compound	symmetry	case	functional	result
GdPdSb	#186	-	BEEF-vdW	density of states within about 0.2 eV of the Fermi level 0.668 states/eV per atom; spin polarisation near the Fermi level -71.79 %; largest spin moment on one atom 6.765 μB
ordered In0.4Al0.6P0.2As0.8	#1	Te_P, 1 of 4 replaced	DFT (PBEsol)	theoretical widest gap near the Fermi level 0.850 eV; theoretical gap between filled and empty levels 0.000 eV
ScCoNiGe2	#119	(100)-oriented surface, 7.6 Å slab	DFT (PBEsol)	density of states within about 0.2 eV of the Fermi level 0.608 states/eV per atom; largest spin moment on one atom 0.000 μB
Sr2LuBiO6	#14	-	DFT (r2SCAN)	theoretical band gap 2.47 eV
Pt2B	#194	-	HSEsol	density of states within about 0.4 eV of the Fermi level 0.388 states/eV per atom
Ni2Ge	P63/mmc	Co substituting for Ni (14-fold site), 1 in 24	DFT (PBEsol)	substitution energy 0.25 eV
PbFAt	#129	2D slab, 1-layer slab	MGGAC	electron affinity 4.05 eV
stannite Cu2HgGeS4	I-42m	Pt substituting for Hg, 1 in 4	BEEF-vdW	theoretical gap between filled and empty levels 0.000 eV